DFT results

K2TlIn in F-43m, (110) surface, 8.7 Å film by PBE (remark: doubtful) → D(E) averaged from about 0.2 eV below to about 0.2 eV above EF 0.638 states/eV per atom
B2 NiAl in Pm-3m, (110) surface, 6.1 Å film by PBEsol → D(E) averaged from about 0.2 eV below to about 0.2 eV above EF 0.480 states/eV per atom
MnP-type PtGe by LDA → D(E) averaged from about 0.2 eV below to about 0.2 eV above EF 0.258 states/eV per atom
orthorhombic Si1 Ti1 in Cmmm, (010) facet, 10.5 Å thick layer by WC → D(E) averaged from about 0.2 eV below to about 0.2 eV above EF 0.751 states/eV per atom
L10 NiFe, (110) facet, 7.1 Å thick layer by PBEsol → D(E) averaged from about 0.2 eV below to about 0.2 eV above EF 1.086 states/eV per atom, maximum local spin moment 2.983 μB
orthorhombic C1 Ge2 Si2 Sn1 in Imm2, (100) facet, 7.5 Å thick layer by r2SCAN+rVV10 (remark: doubtful) → D(E) averaged from about 0.2 eV below to about 0.2 eV above EF 0.179 states/eV per atom
TiS in P63/mmc by PBEsol → D(E) averaged from about 0.2 eV below to about 0.2 eV above EF 0.614 states/eV per atom, average vF 2.723 10⁵ m/s
Pt3Hg in Pm-3m, (111) surface, 9.3 Å film by optB88-vdW → D(E) averaged from about 0.2 eV below to about 0.2 eV above EF 1.124 states/eV per atom
orthorhombic Si4 Ta1 Ti1 in Amm2 by BLYP → D(E) averaged from about 0.2 eV below to about 0.2 eV above EF 0.421 states/eV per atom
cubic Nb1 O1 in Pm-3m, (110) facet, 10.9 Å thick layer by r2SCAN → D(E) averaged from about 0.2 eV below to about 0.2 eV above EF 0.484 states/eV per atom
trigonal Co1 Cu1 Sn2 in P-3m1, (11-20) facet, 6.0 Å thick layer by r2SCAN → D(E) averaged from about 0.2 eV below to about 0.2 eV above EF 0.635 states/eV per atom
PtNiAl2 in P4/mmm, (110) surface, 4.2 Å film by PBEsol → D(E) averaged from about 0.2 eV below to about 0.2 eV above EF 0.614 states/eV per atom
Al3 Cu2, (010) surface slab, t_film ≈ 9 Å, surface ∥ parent {331}_cubic, outermost Al → Sn by PBE → D(E) averaged from about 0.2 eV below to about 0.2 eV above EF 0.362 states/eV per atom
PdAg3 in Pnnm, (100) surface, 7.5 Å film by PBE → D(E) averaged from about 0.2 eV below to about 0.2 eV above EF 0.349 states/eV per atom
orthorhombic Al2 Ti1 in Cmmm, (010) facet, 6.1 Å thick layer by r2SCAN → D(E) averaged from about 0.2 eV below to about 0.2 eV above EF 0.389 states/eV per atom
tetragonal Au2 Mn1 in I4/mmm, (001) facet, 8.7 Å thick layer by PBE → D(E) averaged from about 0.2 eV below to about 0.2 eV above EF 0.572 states/eV per atom, spin polarization near the Fermi level -36.44 %, maximum local spin moment 4.052 μB
Hg2 Na1, (10-10) surface slab, approximately 14 Å thick, with Ag on the outermost Hg sites by BLYP (remark: doubtful) → D(E) averaged from about 0.2 eV below to about 0.2 eV above EF 0.372 states/eV per atom
MnZnTe2 in P-3m1, (10-10) surface, 7.1 Å film by LDA → D(E) averaged from about 0.2 eV below to about 0.2 eV above EF 0.499 states/eV per atom, spin polarization near the Fermi level -13.61 %, maximum local spin moment 4.294 μB
hexagonal close-packed La, (10-10) facet, 6.3 Å thick layer by revPBE+D3(BJ) → D(E) averaged from about 0.2 eV below to about 0.2 eV above EF 1.847 states/eV per atom
Y2C electride in R-3m, (11-20) surface, 3.6 Å film by PBE → D(E) averaged from about 0.2 eV below to about 0.2 eV above EF 0.948 states/eV per atom
monoclinic Mo1 Re1 S4 in C2/m, isolated sheet, layer count 1 by PBE+D3(BJ) → D(E) averaged from about 0.2 eV below to about 0.2 eV above EF 0.511 states/eV per atom
B20 MnSi, (001) facet, 9.1 Å thick layer by PBEsol → D(E) averaged from about 0.2 eV below to about 0.2 eV above EF 0.575 states/eV per atom, spin polarization near the Fermi level -36.32 %, maximum local spin moment 2.769 μB
TaMo, (010) film, about 9 Å thick ({110} on the underlying cubic axes), with Ti for the outermost Ta by PBEsol → D(E) averaged from about 0.2 eV below to about 0.2 eV above EF 1.198 states/eV per atom
Hf1 Ti2, (100) surface slab, t_film ≈ 7 Å, surface ∥ parent {111}_cubic, outermost Ti → Nb by LDA → D(E) averaged from about 0.2 eV below to about 0.2 eV above EF 1.507 states/eV per atom